DFT results

AgAlB4 [Immm, orthorhombic] was studied in SevenNet-l3i5 (machine-learned potential), where its lowest optical phonon frequency at Γ (imaginary shown as negative) equals -266.1 1/cm. CsRbAgSb [P21/m] was studied in r²SCAN+rVV10, where its volume per atom equals 38.7 Å^3/atom. ε-TaN [P-62m, hexagonal] (at 6 GPa) was studied in vdW-DF3-opt2, where its density of states within about 0.2 eV of the Fermi energy equals 0.096 states/eV per atom. LiZrIrSn [F-43m, cubic] was studied in AM05, where its conduction-band effective mass equals 0.54 m_e. Within DFT (r2SCAN), AuCd-type MoIr ((001) plane strained biaxially by +1%) (remark: without LO-TO splitting) is found to have a highest-frequency Γ mode without LO–TO splitting of 219 1/cm. Within rSCAN, AlBAsSb [Pmm2] (+3% uniaxial strain along [001]) is found to have a density of states within about 0.2 eV of the Fermi energy of 0.054 states/eV per atom. Within DFT (PBEsol), CuPt2Zn [I-4m2, tetragonal] is found to have an orientation-averaged ρλ product of 9.685 10⁻¹⁶ Ω m², a ρ0λ within the basal plane of 10.71 10⁻¹⁶ Ω m², an out-of-plane (c-axis) ρλ product of 8.134 10⁻¹⁶ Ω m², a Poisson's ratio νH in the Hill approximation of 0.402, a longitudinal wave speed cL in a polycrystal of 4.137 km s⁻¹ and a transverse acoustic velocity vT in polycrystalline form of 1.676 km s⁻¹. Within DFT (PBEsol), V6Mo3ZnSn2 [Immm, orthorhombic] is found to have a density of states within about 0.4 eV of the Fermi energy of 1.084 states/eV per atom, a spin polarization near the Fermi level of 18.08 %, a GH of 44.23 GPa, a Hill-averaged Young's modulus of 123.0 GPa, a largest atomic spin magnetic moment of 0.647 μB and a Poisson's ratio νH in the Hill approximation of 0.391.